Computed values

GaCl3 adsorbed on a full inhibitor layer of aniline (bound by aniline → C6H6N* + ½ H2; 4.5 per nm²), less one molecule per cell, on bare TiN(100) (1.78 nm² cell) was studied in r2SCAN+rVV10 (remark: not checked against measurements), where its molecular adsorption energy (negative if bound) equals -1.79 eV.
HfCl4 adsorbed on a full inhibitor layer of 1-hexyne (bound by BuCCH + OH* → C6H9* + H2O; 5.0 per nm²), less one molecule per cell, on amorphous HfO2 with 6.7 OH per nm² (1.19 nm² cell) was studied in ωB97M-V//r2SCAN+rVV10 (remark: not checked against measurements; it binds more strongly between the inhibitors; one patch of a glass that a learned potential made), where its molecular adsorption energy (negative if bound) equals -0.69 eV.